Relaxed structures from a DFT study of Ru substituting for Ti at the coincidence interface of C54 TiSi2(001) with Ti-terminated TiN(111)

They can include metastable forms and reference structures, such as a clean host or a free molecule. Learned potentials proposed many of the starting structures, and made any amorphous part.

A periodic cell (N57RuSi84Ti117), relaxed in r2SCAN with the first 59 atoms held:
259
Lattice="11.873 4.1324 0 2.3153 12.3972 0 -0.4881 -0.3071 22.7451" pbc="T T T"
N 1.489 0.721 18.71
N 5.993 2.881 18.668
N 3.136 3.07 18.7
N 7.623 5.269 18.695
N 4.684 5.479 18.718
N 9.222 7.666 18.739
N 3.45 8.088 18.72
N 10.833 10.036 18.676
N 7.937 10.29 18.726
N 2.166 10.709 18.737
N 12.441 12.46 18.709
N 9.554 12.662 18.678
N 6.671 12.865 18.701
N 11.152 15.067 18.676
N 10.489 5.062 18.759
N 1.853 5.725 18.753
N 12.097 7.457 18.769
N 6.315 7.886 18.763
N 5.061 10.464 18.775
Ti 6.109 4.567 19.762
Ti 10.93 11.698 19.77
Ti 0.026 -0.016 19.913
Ti 4.564 2.109 19.883
Ti 1.655 2.391 19.912
Ti 8.968 4.285 19.94
Ti 7.717 6.919 19.888
Ti 4.81 7.104 19.927
Ti 12.232 9.164 19.925
Ti 9.324 9.356 19.869
Ti 3.497 9.743 19.923
Ti 8.077 11.992 19.931
Ti 5.141 12.143 19.874
Ti 12.467 14.15 19.894
Ti 9.672 14.332 19.906
Ti 3.227 4.673 19.955
Ti 10.572 6.721 20.025
Ti 1.941 7.447 19.95
Ti 6.492 9.552 20.028
Si 1.203 1.204 22.134
Si 3.486 2.709 22.093
Si 8.522 5.519 22.101
Si 6.182 6.657 22.086
Si 1.659 9.376 22.079
Si 10.833 9.557 22.088
Si 8.543 10.79 22.101
Si 3.856 11.013 22.117
Si 8.488 13.602 22.071
Si 10.798 15.091 22.109
Si 3.765 5.577 22.229
Si 1.316 6.602 22.236
Ti 6.071 3.892 22.257
Ti 1.279 3.96 22.319
Ti 10.782 3.991 22.339
Ti 3.899 8.213 22.34
Ti 8.494 8.15 22.325
Ti 6.212 12.269 22.303
Ti 10.915 12.4 22.256
Si 10.831 6.714 22.496
Si 6.184 9.599 22.482
Ti 5.404 2.242 1.529
Ti 12.539 14.639 1.535
Si 7.842 3.643 1.598
Si 3.06 3.655 1.631
Si 5.347 4.985 1.603
Ti 7.784 6.368 1.622
Si 3.016 9.091 1.636
Ti 10.162 10.504 1.605
Si 3.047 11.881 1.628
Si 12.589 11.901 1.602
Si 10.094 13.247 1.581
Si 5.333 13.254 1.594
Ti 0.691 2.211 1.719
Si 10.109 5.014 1.688
Ti 3.029 6.371 1.682
Si 5.461 7.752 1.709
Si 10.157 7.76 1.727
Si 7.788 9.101 1.717
Si 12.48 9.11 1.678
Ti 5.375 10.524 1.703
Si 7.825 11.855 1.659
Si 5.448 3.615 3.743
Si 10.17 11.92 3.748
Si 7.69 13.258 3.74
Si 12.442 13.265 3.742
Si 0.61 0.814 3.821
Ti 3.024 2.237 3.756
Si 0.675 3.635 3.795
Si 10.197 3.619 3.774
Si 2.989 4.976 3.785
Si 7.726 4.956 3.79
Ti 5.395 6.34 3.798
Ti 10.144 6.358 3.837
Si 7.796 7.736 3.819
Si 3.037 7.759 3.792
Si 5.359 9.103 3.803
Si 10.1 9.137 3.796
Ti 2.99 10.502 3.785
Ti 7.757 10.51 3.812
Ti 12.506 10.528 3.772
Si 5.404 11.925 3.798
Ti 10.102 14.637 3.759
Si 4.265 1.59 5.883
Si 1.795 2.879 5.886
Si 6.549 2.919 5.928
Ti 4.205 4.298 5.907
Ti 8.962 4.293 5.946
Si 1.832 5.689 5.886
Si 4.151 7.038 5.895
Ti 6.549 8.411 5.933
Ti 11.309 8.421 5.896
Ti 1.796 8.455 5.894
Si 4.205 9.816 5.901
Si 8.969 9.817 5.933
Si 6.509 11.173 5.913
Si 11.263 11.195 5.888
Ti 4.177 12.561 5.937
Ti 8.918 12.569 5.879
Si 11.341 13.971 5.916
Si 13.617 15.317 5.948
Si 6.623 5.681 5.958
Si 11.379 5.668 5.967
Si 8.894 7.018 5.956
Ti 1.828 4.274 7.981
Si 4.189 5.713 8.044
Si 1.726 7.036 7.981
Si 11.244 7.072 8.043
Ti 4.125 8.429 8.008
Si 6.631 9.826 8.047
Si 11.264 9.824 7.982
Si 4.098 11.129 8.04
Si 8.843 11.181 8.04
Ti 6.514 12.594 8
Si 8.957 13.928 8.015
Si 1.861 1.547 8.073
Si 4.16 2.925 8.069
Si 8.986 5.688 8.115
Si 6.458 7.061 8.112
Ti 8.904 8.422 8.092
Si 1.847 9.831 8.08
Ti 11.262 12.552 8.09
Si 11.222 15.293 8.103
Ti 6.538 4.31 8.164
Ti 11.371 4.284 8.17
Si 12.42 9.047 9.942
Ru 5.392 10.486 9.986
Ti 0.541 2.23 10.126
Ti 5.489 2.187 10.108
Ti 2.848 6.303 10.094
Ti 10.111 10.477 10.134
Si 7.537 11.79 10.098
Ti 7.665 6.228 10.177
Si 5.335 8 10.214
Si 2.826 8.905 10.226
Ti 12.493 14.731 10.184
Si 3.116 1.056 10.285
Si 7.79 3.547 10.335
Si 2.855 3.567 10.32
Si 10.069 7.825 10.329
Si 7.817 9.005 10.337
Si 3.296 11.758 10.31
Si 10.133 5.037 10.355
Si 5.077 5.101 10.356
Si 12.41 11.942 10.364
Si 10.056 13.094 10.352
Ti 12.192 9.121 12.406
Ti -0.072 0.016 12.527
Ti 4.46 2.16 12.546
Ti 1.66 2.38 12.543
Ti 8.989 4.322 12.526
Ti 6.197 4.517 12.537
Ti 3.294 4.786 12.525
Ti 10.595 6.666 12.503
Ti 4.862 7.072 12.491
Ti 1.985 7.422 12.521
Ti 6.429 9.531 12.477
Ti 3.588 9.843 12.456
Ti 8.167 11.983 12.486
Ti 5.167 12.128 12.482
Ti 9.707 14.383 12.499
Ti 7.742 6.979 12.649
Ti 9.344 9.316 12.569
Ti 10.959 11.748 12.558
Ti 12.573 14.091 12.672
N 6.596 11.22 13.638
N 2.992 1.402 13.716
N 0.128 1.658 13.722
N 4.631 3.824 13.709
N 1.735 4.059 13.665
N 9.113 6.001 13.745
N 6.237 6.207 13.726
N 3.347 6.443 13.718
N 10.733 8.375 13.701
N 7.828 8.64 13.743
N 4.957 8.809 13.665
N 2.124 9.05 13.717
N 12.355 10.777 13.685
N 9.464 10.992 13.72
N 3.675 11.457 13.712
N 11.059 13.4 13.748
N 8.187 13.62 13.702
N 7.514 3.602 13.762
N 12.684 15.782 13.755
Ti 1.496 0.704 14.933
Ti 5.986 2.875 14.926
Ti 3.111 3.094 14.939
Ti 4.737 5.489 14.936
Ti 1.848 5.701 14.911
Ti 12.108 7.455 14.92
Ti 3.47 8.111 14.927
Ti 10.852 10.058 14.915
Ti 7.94 10.28 14.93
Ti 5.086 10.489 14.906
Ti 9.572 12.671 14.93
Ti 6.68 12.864 14.914
Ti 10.485 5.057 14.957
Ti 7.612 5.279 14.958
Ti 9.228 7.682 14.968
Ti 6.335 7.89 14.954
Ti 2.215 10.706 14.954
Ti 12.47 12.443 14.954
Ti 11.184 15.06 14.97
N -0.002 -0.012 16.232
N 4.487 2.146 16.199
N 1.607 2.376 16.217
N 8.998 4.341 16.228
N 6.101 4.55 16.208
N 3.22 4.765 16.206
N 10.613 6.725 16.227
N 7.726 6.948 16.232
N 4.837 7.16 16.221
N 1.97 7.374 16.212
N 12.225 9.113 16.208
N 9.337 9.33 16.218
N 6.448 9.548 16.225
N 3.586 9.766 16.221
N 10.951 11.719 16.205
N 8.058 11.94 16.207
N 5.188 12.148 16.208
N 12.579 14.121 16.225
N 9.679 14.329 16.21
Ti 2.986 1.427 17.484
Ti 0.118 1.66 17.523
Ti 7.493 3.609 17.467
Ti 4.592 3.826 17.471
Ti 1.726 4.045 17.511
Ti 9.107 5.999 17.519
Ti 6.21 6.223 17.486
Ti 3.34 6.425 17.502
Ti 10.729 8.385 17.506
Ti 7.819 8.603 17.522
Ti 4.954 8.831 17.526
Ti 2.061 9.042 17.5
Ti 12.338 10.777 17.475
Ti 9.442 10.982 17.463
Ti 6.563 11.204 17.511
Ti 3.688 11.435 17.492
Ti 11.065 13.394 17.474
Ti 8.186 13.604 17.474
Ti 12.689 15.791 17.518

A slab (N57RuSi84Ti117, net moment 9.8 μB), relaxed in r2SCAN with the first 59 atoms held:
259
Lattice="11.873 4.1324 0 2.3153 12.3972 0 0 0 33.44" pbc="T T F"
N 5.993 2.881 12.629
N 10.833 10.036 12.637
N 9.554 12.662 12.638
N 11.152 15.067 12.637
N 1.489 0.721 12.671
N 3.136 3.07 12.661
N 10.489 5.062 12.72
N 7.623 5.269 12.656
N 4.684 5.479 12.679
N 1.853 5.725 12.714
N 12.097 7.457 12.729
N 9.222 7.666 12.7
N 6.315 7.886 12.724
N 3.45 8.088 12.681
N 7.937 10.29 12.687
N 5.061 10.464 12.736
N 2.166 10.709 12.698
N 12.441 12.46 12.67
N 6.671 12.865 12.661
Ti 6.109 4.567 13.722
Ti 10.93 11.698 13.731
Ti 4.564 2.109 13.843
Ti 7.717 6.919 13.849
Ti 9.324 9.356 13.83
Ti 5.141 12.143 13.834
Ti 1.655 2.391 13.873
Ti 8.968 4.285 13.901
Ti 3.227 4.673 13.916
Ti 4.81 7.104 13.888
Ti 1.941 7.447 13.91
Ti 12.232 9.164 13.885
Ti 3.497 9.743 13.884
Ti 8.077 11.992 13.892
Ti 2.341 12.381 13.874
Ti 12.467 14.15 13.855
Ti 9.672 14.332 13.866
Ti 10.572 6.721 13.986
Ti 6.492 9.552 13.988
Si 6.182 6.657 16.047
Si 10.833 9.557 16.049
Si 13.532 13.508 16.039
Si 8.488 13.602 16.032
Si 1.203 1.204 16.094
Si 3.486 2.709 16.054
Si 8.522 5.519 16.061
Si 8.543 10.79 16.062
Si 3.856 11.013 16.078
Si 10.798 15.091 16.07
Ti 6.071 3.892 16.218
Si 3.765 5.577 16.19
Si 1.316 6.602 16.196
Ti 10.915 12.4 16.217
Ti 1.279 3.96 16.28
Ti 10.782 3.991 16.3
Ti 3.899 8.213 16.301
Ti 8.494 8.15 16.286
Ti 6.212 12.269 16.264
Si 6.184 9.599 16.443
Si 10.831 6.714 16.457
Ti 4.488 2.155 6.504
Ti 1.608 2.373 6.51
Ti 8.99 4.333 6.506
Ti 6.106 4.551 6.503
Ti 3.222 4.767 6.507
Ti 10.603 6.722 6.513
Ti 7.722 6.941 6.51
Ti 4.84 7.161 6.512
Ti 1.958 7.377 6.51
Ti 12.215 9.114 6.51
Ti 9.335 9.328 6.511
Ti 6.455 9.549 6.514
Ti 3.575 9.77 6.515
Ti 10.95 11.723 6.502
Ti 8.069 11.939 6.505
Ti 5.189 12.158 6.512
Ti 2.312 12.38 6.511
Ti 12.569 14.12 6.505
Ti 9.687 14.336 6.498
N 2.988 1.429 7.669
N 7.487 3.607 7.662
N 4.602 3.824 7.662
N 1.723 4.041 7.67
N 11.983 5.781 7.675
N 9.105 5.998 7.674
N 6.219 6.217 7.67
N 3.337 6.436 7.67
N 10.717 8.387 7.674
N 7.835 8.604 7.674
N 4.955 8.823 7.676
N 2.077 9.044 7.672
N 12.332 10.782 7.668
N 9.449 10.995 7.666
N 6.569 11.213 7.671
N 3.691 11.435 7.677
N 11.066 13.393 7.661
N 8.183 13.608 7.662
N 12.685 15.787 7.67
Ti 1.488 0.704 8.904
Ti 5.984 2.88 8.883
Ti 3.102 3.097 8.897
Ti 10.485 5.057 8.91
Ti 7.602 5.276 8.893
Ti 4.717 5.491 8.892
Ti 1.841 5.707 8.904
Ti 12.099 7.447 8.909
Ti 9.216 7.665 8.908
Ti 6.334 7.882 8.91
Ti 3.455 8.1 8.91
Ti 10.832 10.054 8.895
Ti 7.947 10.27 8.903
Ti 5.069 10.488 8.909
Ti 2.19 10.711 8.903
Ti 12.447 12.45 8.89
Ti 9.564 12.664 8.885
Ti 6.682 12.879 8.895
Ti 11.183 15.062 8.893
N 4.486 2.151 10.164
N 1.604 2.374 10.187
N 8.989 4.336 10.173
N 6.1 4.553 10.16
N 3.214 4.766 10.177
N 10.604 6.72 10.19
N 7.723 6.94 10.186
N 4.831 7.161 10.185
N 1.955 7.378 10.178
N 12.216 9.111 10.184
N 9.331 9.321 10.183
N 6.448 9.542 10.194
N 3.571 9.765 10.191
N 10.947 11.72 10.165
N 8.058 11.936 10.171
N 5.184 12.153 10.183
N 12.565 14.125 10.172
N 9.678 14.332 10.156
N 14.18 16.515 10.19
Ti 7.493 3.609 11.425
Ti 4.593 3.826 11.432
Ti 6.208 6.224 11.443
Ti 12.337 10.777 11.444
Ti 9.438 10.984 11.431
Ti 11.062 13.397 11.428
Ti 8.186 13.605 11.437
Ti 2.983 1.428 11.451
Ti 1.724 4.044 11.482
Ti 11.985 5.788 11.489
Ti 9.107 5.997 11.475
Ti 3.337 6.426 11.472
Ti 10.723 8.378 11.472
Ti 7.82 8.6 11.484
Ti 4.952 8.828 11.498
Ti 2.057 9.044 11.457
Ti 6.563 11.204 11.478
Ti 3.681 11.435 11.461
Ti 12.684 15.79 11.473
Ti 4.93 1.943 18.237
Ti 12.069 14.344 18.239
Si 7.37 3.346 18.296
Si 2.591 3.351 18.341
Si 4.871 4.685 18.312
Ti 7.31 6.073 18.321
Si 2.541 8.796 18.342
Ti 9.693 10.209 18.305
Si 2.579 11.588 18.33
Si 12.118 11.603 18.306
Si 4.854 12.961 18.31
Si 9.621 12.954 18.286
Si 9.635 4.716 18.387
Ti 12.089 6.049 18.427
Ti 2.556 6.072 18.389
Si 4.992 7.457 18.409
Si 9.68 7.464 18.426
Si 7.315 8.812 18.421
Si 12.01 8.809 18.39
Ti 4.904 10.23 18.411
Si 7.355 11.562 18.359
Si 4.995 3.321 20.45
Si 9.717 11.624 20.433
Si 7.232 12.966 20.443
Si 12.007 12.966 20.436
Ti 9.647 14.344 20.446
Si 0.163 0.517 20.53
Ti 2.573 1.943 20.488
Si 2.54 4.676 20.502
Si 7.271 4.662 20.479
Ti 4.944 6.048 20.502
Ti 9.698 6.062 20.529
Si 7.336 7.446 20.507
Si 2.593 7.468 20.496
Si 12.103 7.469 20.509
Si 4.904 8.81 20.509
Si 9.667 8.842 20.485
Ti 2.543 10.207 20.489
Ti 7.3 10.222 20.513
Ti 12.071 10.226 20.481
Si 4.952 11.634 20.513
Si 12.07 15.72 20.464
Si 1.357 2.626 22.635
Si 6.109 2.618 22.616
Ti 3.77 3.997 22.617
Ti 8.524 4.009 22.612
Si 1.411 5.387 22.629
Si 3.716 6.749 22.599
Si 8.463 6.731 22.608
Ti 6.118 8.133 22.631
Ti 10.864 8.123 22.598
Si 3.764 9.539 22.606
Si 8.522 9.51 22.593
Si 6.063 10.895 22.644
Si 10.824 10.904 22.56
Ti 3.725 12.281 22.649
Ti 8.486 12.294 22.561
Ti 13.231 12.287 22.602
Si 6.135 13.656 22.614
Si 10.889 13.688 22.554
Si 13.192 15.028 22.647
Si 6.17 5.387 22.653
Si 10.941 5.397 22.663
Si 8.377 10.885 24.649
Si 3.769 2.611 24.749
Si 3.734 5.408 24.743
Si 8.495 5.412 24.748
Ti 3.744 8.139 24.717
Ti 8.46 8.121 24.708
Si 10.981 9.548 24.653
Ti 10.897 12.298 24.67
Si 8.542 13.621 24.741
Si 10.863 14.993 24.724
Si 1.392 1.281 24.773
Ti 1.375 4.003 24.821
Ti 6.136 3.994 24.838
Si 1.313 6.775 24.758
Si 6.056 6.763 24.791
Si 10.813 6.795 24.779
Si 6.176 9.516 24.782
Si 3.754 10.866 24.763
Ti 6.109 12.29 24.821
Si 13.304 13.645 24.768
Ti 10.906 4.013 24.856
Ru 9.68 10.217 26.48
Ti 5.034 1.855 26.846
Si 2.791 3.241 26.894
Si 7.534 3.194 26.865
Si 9.49 4.771 26.886
Si 4.779 4.865 26.887
Ti 2.445 6.063 26.879
Ti 7.312 6.185 26.889
Ti 12.012 6.168 26.871
Si 2.65 8.784 26.944
Si 11.861 8.91 26.911
Ti 5.035 10.211 26.9
Si 2.724 11.436 26.898
Si 7.5 11.523 26.904
Si 11.865 11.471 26.934
Si 9.684 12.731 26.931
Si 4.712 13.063 26.911
Ti 12.056 14.232 26.87
Si 4.807 7.501 26.962
Si 9.682 7.706 26.966
Si 7.5 8.966 26.966

A slab (N57RuSi84Ti117, net moment 9.9 μB), relaxed in r2SCAN with the first 59 atoms held:
259
Lattice="11.873 4.1324 0 2.3153 12.3972 0 0 0 33.44" pbc="T T F"
N 5.993 2.881 12.629
N 10.833 10.036 12.637
N 9.554 12.662 12.638
N 11.152 15.067 12.637
N 1.489 0.721 12.671
N 3.136 3.07 12.661
N 10.489 5.062 12.72
N 7.623 5.269 12.656
N 4.684 5.479 12.679
N 1.853 5.725 12.714
N 12.097 7.457 12.729
N 9.222 7.666 12.7
N 6.315 7.886 12.724
N 3.45 8.088 12.681
N 7.937 10.29 12.687
N 5.061 10.464 12.736
N 2.166 10.709 12.698
N 12.441 12.46 12.67
N 6.671 12.865 12.661
Ti 6.109 4.567 13.722
Ti 10.93 11.698 13.731
Ti 4.564 2.109 13.843
Ti 7.717 6.919 13.849
Ti 9.324 9.356 13.83
Ti 5.141 12.143 13.834
Ti 1.655 2.391 13.873
Ti 8.968 4.285 13.901
Ti 3.227 4.673 13.916
Ti 4.81 7.104 13.888
Ti 1.941 7.447 13.91
Ti 12.232 9.164 13.885
Ti 3.497 9.743 13.884
Ti 8.077 11.992 13.892
Ti 2.341 12.381 13.874
Ti 12.467 14.15 13.855
Ti 9.672 14.332 13.866
Ti 10.572 6.721 13.986
Ti 6.492 9.552 13.988
Si 6.182 6.657 16.047
Si 10.833 9.557 16.049
Si 13.532 13.508 16.039
Si 8.488 13.602 16.032
Si 1.203 1.204 16.094
Si 3.486 2.709 16.054
Si 8.522 5.519 16.061
Si 8.543 10.79 16.062
Si 3.856 11.013 16.078
Si 10.798 15.091 16.07
Ti 6.071 3.892 16.218
Si 3.765 5.577 16.19
Si 1.316 6.602 16.196
Ti 10.915 12.4 16.217
Ti 1.279 3.96 16.28
Ti 10.782 3.991 16.3
Ti 3.899 8.213 16.301
Ti 8.494 8.15 16.286
Ti 6.212 12.269 16.264
Si 6.184 9.599 16.443
Si 10.831 6.714 16.457
Ti 4.488 2.155 6.504
Ti 1.608 2.373 6.51
Ti 8.991 4.333 6.506
Ti 6.106 4.551 6.503
Ti 3.222 4.767 6.507
Ti 10.603 6.722 6.513
Ti 7.722 6.941 6.51
Ti 4.84 7.161 6.512
Ti 1.958 7.377 6.51
Ti 12.215 9.114 6.511
Ti 9.335 9.328 6.511
Ti 6.455 9.548 6.514
Ti 3.575 9.77 6.515
Ti 10.95 11.723 6.502
Ti 8.069 11.939 6.505
Ti 5.189 12.158 6.512
Ti 2.312 12.38 6.511
Ti 12.569 14.12 6.505
Ti 9.687 14.336 6.499
N 2.988 1.429 7.669
N 7.487 3.607 7.662
N 4.602 3.824 7.663
N 1.723 4.041 7.671
N 11.983 5.781 7.675
N 9.105 5.998 7.674
N 6.219 6.217 7.67
N 3.337 6.436 7.67
N 10.717 8.386 7.674
N 7.835 8.604 7.674
N 4.955 8.823 7.676
N 2.077 9.044 7.672
N 12.332 10.782 7.669
N 9.449 10.995 7.667
N 6.569 11.213 7.671
N 3.691 11.435 7.677
N 11.066 13.393 7.661
N 8.183 13.608 7.662
N 12.685 15.787 7.67
Ti 1.488 0.704 8.904
Ti 5.984 2.88 8.884
Ti 3.102 3.097 8.897
Ti 10.485 5.057 8.91
Ti 7.602 5.276 8.893
Ti 4.717 5.49 8.892
Ti 1.841 5.707 8.904
Ti 12.099 7.447 8.909
Ti 9.216 7.665 8.908
Ti 6.334 7.882 8.91
Ti 3.455 8.1 8.91
Ti 10.832 10.054 8.895
Ti 7.947 10.27 8.903
Ti 5.069 10.488 8.909
Ti 2.19 10.711 8.903
Ti 12.447 12.45 8.89
Ti 9.565 12.665 8.885
Ti 6.682 12.879 8.895
Ti 11.183 15.062 8.893
N 4.486 2.15 10.164
N 1.604 2.374 10.188
N 8.989 4.336 10.173
N 6.1 4.553 10.16
N 3.214 4.766 10.177
N 10.604 6.72 10.19
N 7.723 6.94 10.186
N 4.831 7.161 10.185
N 1.955 7.378 10.178
N 12.216 9.111 10.184
N 9.33 9.321 10.183
N 6.448 9.542 10.194
N 3.571 9.766 10.191
N 10.947 11.72 10.165
N 8.058 11.936 10.171
N 5.184 12.152 10.183
N 12.565 14.125 10.172
N 9.678 14.332 10.156
N 14.18 16.515 10.19
Ti 7.493 3.609 11.425
Ti 4.593 3.826 11.432
Ti 6.208 6.224 11.443
Ti 12.336 10.777 11.444
Ti 9.438 10.984 11.431
Ti 11.062 13.397 11.428
Ti 8.186 13.605 11.437
Ti 2.983 1.427 11.451
Ti 1.724 4.044 11.482
Ti 11.985 5.787 11.489
Ti 9.107 5.997 11.475
Ti 3.337 6.426 11.472
Ti 10.723 8.378 11.472
Ti 7.82 8.6 11.484
Ti 4.952 8.828 11.498
Ti 2.057 9.044 11.457
Ti 6.563 11.204 11.478
Ti 3.681 11.436 11.461
Ti 12.684 15.79 11.474
Ti 4.928 1.938 18.225
Ti 12.065 14.34 18.238
Si 7.365 3.343 18.29
Si 2.591 3.358 18.334
Si 4.877 4.693 18.304
Ti 7.313 6.076 18.32
Si 2.535 8.793 18.342
Ti 9.692 10.203 18.315
Si 2.574 11.585 18.328
Si 12.12 11.601 18.313
Si 9.619 12.942 18.287
Si 4.856 12.959 18.302
Si 9.644 4.723 18.385
Ti 2.56 6.078 18.39
Ti 12.094 6.056 18.426
Si 4.998 7.462 18.408
Si 9.688 7.473 18.433
Si 7.311 8.808 18.425
Si 12.009 8.816 18.399
Ti 4.898 10.226 18.411
Si 7.353 11.551 18.356
Si 4.983 3.317 20.409
Si 7.248 12.958 20.419
Si 12.008 12.961 20.446
Ti 9.662 14.334 20.435
Si 0.163 0.519 20.512
Ti 2.563 1.946 20.469
Si 2.52 4.685 20.494
Si 7.275 4.663 20.461
Ti 4.926 6.055 20.496
Ti 9.679 6.07 20.532
Si 7.341 7.446 20.521
Si 2.593 7.47 20.511
Si 12.084 7.479 20.517
Si 4.898 8.805 20.519
Si 9.651 8.836 20.525
Ti 2.556 10.199 20.489
Ti 7.314 10.212 20.52
Ti 12.06 10.23 20.5
Si 4.953 11.63 20.501
Si 9.733 11.616 20.458
Si 12.064 15.714 20.452
Si 6.115 2.631 22.539
Si 1.358 2.626 22.637
Ti 3.782 4.02 22.569
Ti 8.524 4.013 22.598
Si 1.411 5.387 22.626
Si 6.182 5.416 22.576
Si 10.931 5.402 22.612
Si 3.707 6.755 22.645
Ti 6.119 8.14 22.641
Ti 10.876 8.15 22.643
Si 6.051 10.864 22.595
Si 10.815 10.894 22.618
Ti 3.715 12.265 22.632
Ti 8.458 12.256 22.562
Ti 13.222 12.27 22.617
Si 6.127 13.644 22.556
Si 10.879 13.655 22.602
Si 13.183 15.01 22.585
Si 8.478 6.763 22.677
Si 3.755 9.52 22.664
Si 8.528 9.529 22.665
Si 3.656 2.61 24.64
Si 8.579 13.674 24.63
Ti 6.173 4.02 24.67
Ti 10.896 4.002 24.716
Si 6.147 6.721 24.747
Ti 6.058 12.259 24.689
Si 13.204 13.674 24.74
Si 10.777 15.032 24.747
Si 1.453 1.25 24.776
Ti 1.391 4.021 24.82
Si 3.82 5.348 24.753
Si 8.583 5.372 24.778
Si 1.369 6.745 24.751
Si 10.905 6.733 24.764
Si 10.866 9.546 24.764
Si 6.089 9.555 24.756
Si 3.653 10.898 24.791
Si 8.411 10.937 24.76
Ti 10.845 12.267 24.806
Ti 3.735 8.127 24.855
Ti 8.501 8.15 24.869
Ru 4.965 1.945 26.467
Ti 2.622 5.981 26.848
Si 2.786 3.249 26.901
Si 7.145 3.194 26.931
Si 4.966 4.458 26.935
Si 9.807 4.646 26.948
Ti 7.338 5.958 26.883
Ti 12.194 6.076 26.897
Si 5.141 7.334 26.886
Si 9.883 7.299 26.901
Si 7.085 8.932 26.893
Si 11.864 8.927 26.905
Si 2.356 8.99 26.882
Ti 4.898 10.325 26.893
Ti 9.61 10.305 26.856
Si 12.243 11.499 26.895
Si 7.279 11.832 26.948
Si 9.455 13.037 26.891
Ti 11.907 14.325 26.873
Si 2.405 11.628 26.96
Si 5.104 13.094 26.957
